Simulation summary

* triclinic ordered GeSe₀.₅S₀.₅ (space group P-1): r2SCAN+rVV10 V/N 22 A^3/atom
* orthorhombic calcium bismuth oxide Ca₆Bi₃O (space group Cmc2₁): r2SCAN+rVV10 V/N 33 A^3/atom